Calculated properties

At the OFR2 level, BeCd3Te4 (Cm, No. 8) (remark: doubtful: it includes the strain energy of another functional's geometry) shows an energy of mixing from CdTe and BeTe in the P63mc structure of 47.09 meV/atom.